Calculated properties

At the r2SCAN+rVV10 level, K$_4$NaCl$_5$ in I4/mmm (P = 4 GPa) (remark: doubtful: it includes the strain energy of another functional's geometry) shows an enthalpy with the I4/m phase taken as zero of 9.950 meV atom⁻¹.